Calculated properties

Crystal; Symmetry; Case; Method; Remark; Result
Co₃IrNb₂(101̄0) surface; P6₃/mmc; 8.2 Å film; MACE-MPA-0 (machine-learned potential); -; surface energy σ 2.27 J/m^2
Al₃CuNiPdZr₃; P6̄; -; rVV10; -; average DOS within approximately ±0.4 eV of the Fermi level 0.659 states/eV per atom
Be₁₂Pd; I4/mmm; nickel on the palladium site, 1 in 4; DFT-r2SCAN; -; average DOS within approximately ±0.4 eV of the Fermi level 0.158 states/eV per atom
α-calcium difluoride; -; copper on the calcium site, 1 in 8; r2SCAN+D3(BJ)-ATM; -; "total spin magnetic moment of the cell 1 μB; maximum local spin moment 0.798 μB"
IrTaZn₂(100) surface; I4̄m2; 6.3 Å film; DFT-HSE06; doubtful: it includes the strain energy of another functional's geometry; surface energy σ 2.05 J/m^2
C₄MoTiZr₂; P1̄; -; vdW-DF3-opt2; -; average DOS within approximately ±0.4 eV of the Fermi level 0.345 states/eV per atom
Tl₃U; Pm3̄m; lanthanum on the uranium site, 1 in 8; DFT (LDA); -; "average DOS within approximately ±0.4 eV of the Fermi level 1.647 states/eV per atom; electron spin polarization in an energy window around EF 7.23 %; total spin magnetic moment of the cell 3.212 μB; maximum local spin moment 2.491 μB"
ordered Cd₀.₅Zn₀.₅S; Cm; neutral cadmium-site vacancy (site 1 of 2), 32-atom cell; DFT-PBEsol; doubtful: the moment doesn't fit the electron count, so bands are partly filled on this k-mesh; "total spin magnetic moment of the cell 0.865 μB; maximum local spin moment 0.110 μB"
monoclinic digallium trisulfide; Cc; antimony on the gallium site (site 1 of 2), 1 in 24; DFT-r2SCAN; -; "cell parameter a 11.31 Å; length of lattice vector b 6.530 Å; cell parameter along the c axis 7.095 Å; mean distance between the dopant and its 4 nearest neighbours 2.669 Å; lattice volume change on a per-atom basis 1.788 %"
Sc₃SiSnZn₄; P6̄; -; DFT-PBEsol; -; bulk modulus B0 95 GPa
Ag₅PdSn₂(112̄0) surface; P3m1; 4.6 Å film; DFT-HSE06; -; computed band gap 0.00 eV
Al₃As₄Ga₄P₃; R3m; germanium on the gallium site (site 1 of 4), 8.33% Ge; DFT-r2SCAN; -; "cell parameter a 3.950 Å; cell parameter along the c axis 67.89 Å; mean distance between the dopant and its 4 nearest neighbours 2.491 Å; lattice volume change on a per-atom basis 0.462 %"